First-principles data

Compound; Symmetry; Theory; Result; observed
manganese ferrite; I4₁/amd, No. 141; PBE+U; largest spin moment on one atom 4.211 μB; MnFe2O4 (spinel, Fd-3m): ordered moment = 4.6 μB (for Mn, 4.2 K, tetrahedral A-site average, about 81% Mn, rest Fe, neutron diffraction)
ordered CuI₀.₂₅Cl₀.₇₅; P4̄3m, No. 215; GGA-PBEsol; calculated band gap 0.6 eV; -